DFT results

NbIr in Pmma, orthorhombic, Ti-for-Ir substitution (site 1 of 2), 1 out of 12 by r2SCAN+D3(BJ)-ATM+SOC (remark: doubtful: the average over energy may be far from the value at the Fermi level itself, and can even change the other way) => density of states within about 0.4 eV of the Fermi level 0.831 states/eV per atom
Sc9Ga3O2 in P-3m1, trigonal by TM => density of states within about 0.4 eV of the Fermi level 0.852 states/eV per atom
HfIn2 in I4_1/amd, tetragonal by r²SCAN => density of states within about 0.4 eV of the Fermi level 0.355 states/eV per atom
Y3Zn2Al3 in Cmcm, orthorhombic, neutral Al antisite on the Y site (next to 5 Al, 6 Y and 4 Zn), 48-site supercell by r2SCAN+D3(BJ)-ATM => density of states within about 0.4 eV of the Fermi level 0.563 states/eV per atom
MgMn2Rh3 in P4/mmm by r2SCAN-L => density of states within about 0.4 eV of the Fermi level 0.809 states/eV per atom, spin polarisation near the Fermi level 60.48 %, largest spin moment on one atom 3.507 μB
Ti8GaC4 in I4/m, tetragonal, neutral C self-interstitial, 26-site supercell by HLE17 => density of states within about 0.4 eV of the Fermi level 0.669 states/eV per atom
Ru3AuAl4 in Pmmm, orthorhombic, Co-for-Ru substitution (14-fold site), 1 out of 12 by HSE => density of states within about 0.4 eV of the Fermi level 0.141 states/eV per atom
La3IrIn3Sn2 in P-62m, Y substituting for La, 11.1% Y by GGA-PBEsol => density of states within about 0.4 eV of the Fermi level 0.400 states/eV per atom